Calculated properties

We ran r2SCAN meta-GGA on RuPSe (space group P21/c) and found that its hole conductivity effective mass (directional harmonic mean) is 0.578 mₑ.